Calculated properties

[r2SCAN on HSE06 geometries] diamond cubic Si [No. 227], gold–aluminum complex (Au_Si–Al_Si), charge -1, spin 1/2, about Cs symmetry, nucleus: Si with 3 Si at 2.34 to 2.37 Å and 1 Al at 2.43 Å, 4.49 Å from the atom with the most spin, mean of 2 alike (remark: the isotropic part lacks core polarization): isotropic hyperfine constant a(²⁹Si) = -18.1 MHz, anisotropic ²⁹Si hyperfine constant b (A∥ = a + 2b) = -3.77 MHz
[HSE06] β-Si3N4, phosphorus–oxygen complex (P_Si–O_N), charge -1, spin 1/2, on the N site with 3 Si at a mean 1.73 Å, about C1 symmetry, nucleus: Si with 4 N at 1.72 to 1.74 Å, 2.58 Å from the atom with the most spin (remark: this charge is never the stable one; the isotropic part lacks core polarization): isotropic hyperfine constant a(²⁹Si) = -10.0 MHz, anisotropic ²⁹Si hyperfine constant b (A∥ = a + 2b) = -2.13 MHz
[PBEsol on HSE06 geometries] 4H-SiC [P63mc], C on Si's site next to a vacancy of Si, 4H polytype, charge -1, spin 3/2, on the hexagonal site of Si and the quasi-cubic site of Si, about Cs symmetry, nucleus: Si with 4 C at 1.84 to 1.93 Å, 3.52 Å from the atom with the most spin, mean of 2 alike (remark: the isotropic part lacks core polarization): isotropic hyperfine constant a(²⁹Si) = 6.46 MHz, anisotropic ²⁹Si hyperfine constant b (A∥ = a + 2b) = -0.33 MHz
[DD-PBE0 on HSE06 geometries] α-quartz SiO2 [P3221], vanadium (V, which isn't a vacancy) on Si's site, charge -1, spin 1, about C2 symmetry, nucleus: Si with 4 O at 1.58 to 1.63 Å, 3.16 Å from the atom with the most spin, mean of 2 alike, the higher in isotropic coupling's size of 2 such (remark: the isotropic part lacks core polarization): isotropic hyperfine constant a(²⁹Si) = -5.21 MHz, anisotropic ²⁹Si hyperfine constant b (A∥ = a + 2b) = -0.76 MHz
[PBEsol on HSE06 geometries] HfSiO4 [I41/amd], vacancy of Hf, charge +2, spin 1, about C2 symmetry, nucleus: Si with 4 O at 1.62 to 1.63 Å, 3.38 Å from the atom with the most spin (remark: the state is in doubt; the isotropic part lacks core polarization): isotropic hyperfine constant a(²⁹Si) = 2.26 MHz, anisotropic ²⁹Si hyperfine constant b (A∥ = a + 2b) = -0.23 MHz
[HSE06] sinoite (Si2N2O), vacancy–vacancy complex (Va_Si–Va_O), charge -3, spin 1/2, about C1 symmetry, nucleus: Si with 3 N at 1.74 to 1.76 Å, with the most spin (remark: the isotropic part lacks core polarization): isotropic hyperfine constant a(²⁹Si) = -1110 MHz, anisotropic ²⁹Si hyperfine constant b (A∥ = a + 2b) = -62.2 MHz
[r2SCAN on HSE06 geometries] zircon (ZrSiO4), vacant zirconium site, charge -3, spin 1/2, about Cs symmetry, nucleus: Si with 4 O at 1.58 to 1.66 Å, 3.24 Å from the atom with the most spin (remark: this charge is never the stable one; the state is in doubt; the isotropic part lacks core polarization): isotropic hyperfine constant a(²⁹Si) = 2.18 MHz, anisotropic ²⁹Si hyperfine constant b (A∥ = a + 2b) = -0.28 MHz
[DD-PBE0 on HSE06 geometries] zinc-blende SiGe [F-43m], vacancy of Si next to interstitial H, an ordered alloy, charge -2, spin 1/2, about Cs symmetry, nucleus: Si with 4 Ge at 2.40 Å, 6.22 Å from the atom with the most spin, mean of 2 alike (remark: the isotropic part lacks core polarization): isotropic hyperfine constant a(²⁹Si) = -7.02 MHz, anisotropic ²⁹Si hyperfine constant b (A∥ = a + 2b) = -0.99 MHz